DFT results

KNa₂IrCl₆ (space group R3) | r²SCAN+rVV10 | nearest neighbours (Ir–Cl): 2.35 Å | nearest neighbours (Na–Cl): 2.70 Å | nearest neighbours (K–Cl): 2.95 Å
BaCu₂MnBr₈ (space group C2/m) | r²SCAN+U+rVV10 | nearest neighbours (Cu–Br): 2.33 Å | nearest neighbours (Mn–Br): 2.58 Å | nearest neighbours (Ba–Br): 3.22 Å
PdAu₂Al₂ (space group Cmc2₁) | r2SCAN | nearest neighbours (Au–Al): 2.60 Å | nearest neighbours (Pd–Al): 2.64 Å
Li₂CuI₃ (space group Cc) | r²SCAN+rVV10 | nearest neighbours (Cu–I): 2.61 Å | nearest neighbours (Li–I): 2.73 Å
Tl2TiW3O12 (space group R-3m) | r2SCAN | nearest neighbours (W–O): 1.87 Å | nearest neighbours (Ti–O): 1.94 Å | nearest neighbours (Tl–O): 2.98 Å
MgCu4Si2 (space group R-3m) | r2SCAN | nearest neighbours (Cu–Si): 2.34 Å | nearest neighbours (Mg–Cu): 2.70 Å
La2AgAuSi2 (space group P-6m2) | r2SCAN | nearest neighbours (Ag–Si): 2.55 Å | nearest neighbours (Au–Si): 2.55 Å | nearest neighbours (La–Si): 3.29 Å
HfIrPdAl (space group F-43m) | r2SCAN | nearest neighbours (Hf–Ir): 2.75 Å | nearest neighbours (Ir–Al): 2.75 Å | nearest neighbours (Pd–Al): 2.75 Å
BaCaPtO₃ (space group C2/m) | r2SCAN | nearest neighbours (Pt–O): 2.00 Å | nearest neighbours (Ca–O): 2.36 Å | nearest neighbours (Ba–O): 2.52 Å
Mg₆CoVO₈ (space group P4/mmm) | r²SCAN+U | nearest neighbours (Co–O): 2.09 Å | nearest neighbours (Mg–O): 2.10 Å | nearest neighbours (V–O): 2.12 Å
Na₃VBr₆ (space group C2) | r²SCAN+U+rVV10 | nearest neighbours (V–Br): 2.56 Å | nearest neighbours (Na–Br): 2.87 Å
IrPTe (space group Pmn21) | r2SCAN | nearest neighbours (Ir–P): 2.39 Å | nearest neighbours (P–Te): 2.56 Å
TiGaAl2 (space group P4/mmm) | r2SCAN | nearest neighbours (Ga–Al): 2.78 Å | nearest neighbours (Ti–Al): 2.78 Å
ScNiPdZn (space group F4̄3m) | r2SCAN | nearest neighbours (Ni–Zn): 2.67 Å | nearest neighbours (Sc–Ni): 2.67 Å | nearest neighbours (Sc–Pd): 2.67 Å
CaYPdPt (space group F4̄3m) | r2SCAN | nearest neighbours (Ca–Pt): 3.01 Å | nearest neighbours (Y–Pd): 3.01 Å
Dy₅Tl₃ (space group I4/mcm) | r2SCAN | nearest neighbours (Tl–Tl): 3.05 Å | nearest neighbours (Dy–Tl): 3.12 Å
Sc₄IrZn (space group F4̄3m) | r2SCAN | nearest neighbours (Sc–Ir): 2.63 Å | nearest neighbours (Zn–Zn): 2.81 Å | nearest neighbours (Sc–Zn): 2.97 Å
Cs₃SbBr₂F₆ (space group C2/m) | r2SCAN | nearest neighbours (Sb–F): 1.89 Å | nearest neighbours (Cs–F): 3.15 Å | nearest neighbours (Cs–Br): 3.46 Å
Ti3NiIr2In2Ga (space group Amm2) | r2SCAN | nearest neighbours (Ni–Ga): 2.36 Å | nearest neighbours (Ni–In): 2.57 Å | nearest neighbours (Ir–Ga): 2.63 Å | nearest neighbours (Ti–Ir): 2.67 Å
Y₅AuTe₄ (space group I4/m) | r²SCAN+rVV10 | nearest neighbours (Y–Au): 2.83 Å | nearest neighbours (Y–Te): 3.07 Å
YMg₇Cu₅ (space group Imm2) | r2SCAN | nearest neighbours (Cu–Cu): 2.57 Å | nearest neighbours (Mg–Cu): 2.63 Å | nearest neighbours (Mg–Mg): 2.81 Å | nearest neighbours (Y–Mg): 3.03 Å
Sr₂RhCu₃Sn₄ (space group P4̄m2) | r2SCAN | nearest neighbours (Cu–Sn): 2.62 Å | nearest neighbours (Rh–Sn): 2.62 Å | nearest neighbours (Sr–Sn): 3.47 Å
Hf₈In (space group I4/mmm) | r2SCAN | nearest neighbours (Hf–Hf): 3.09 Å | nearest neighbours (Hf–In): 3.16 Å
CaMg₅Rh₂ (space group Immm) | r2SCAN | nearest neighbours (Mg–Rh): 2.56 Å | nearest neighbours (Ca–Rh): 3.18 Å
Ag₇NbS₆ (space group Pc) | r2SCAN | nearest neighbours (Nb–S): 2.28 Å | nearest neighbours (Ag–S): 2.41 Å
Cs₅Tl₂Br₁₂ (space group P1̄) | r²SCAN+rVV10 | nearest neighbours (Tl–Br): 2.58 Å | nearest neighbours (Br–Br): 2.87 Å | nearest neighbours (Cs–Br): 3.51 Å
CsRbSnS₃ (space group C2/m) | r²SCAN+rVV10 | nearest neighbours (Sn–S): 2.33 Å | nearest neighbours (Rb–S): 3.23 Å | nearest neighbours (Cs–S): 3.50 Å
BaAg₂ZnF₆ (space group P2₁/c) | r2SCAN | nearest neighbours (Zn–F): 1.97 Å | nearest neighbours (Ag–F): 2.35 Å | nearest neighbours (Ba–F): 2.52 Å
Sc₃Mg₃Co (space group Fd3̄m) | r2SCAN | nearest neighbours (Sc–Co): 2.54 Å | nearest neighbours (Mg–Mg): 2.92 Å
LiScPuCl₆ (space group P3̄1c) | r²SCAN+U | nearest neighbours (Sc–Cl): 2.51 Å | nearest neighbours (Li–Cl): 2.56 Å | nearest neighbours (Pu–Cl): 2.87 Å
Sb₂TeCl (space group R3̄m) | r²SCAN+rVV10 | nearest neighbours (Sb–Sb): 2.88 Å | nearest neighbours (Sb–Cl): 2.89 Å | nearest neighbours (Sb–Te): 2.96 Å
NbMo₂Se₂S₄ (space group R3m) | r²SCAN+rVV10 | nearest neighbours (Mo–S): 2.43 Å | nearest neighbours (Nb–Se): 2.56 Å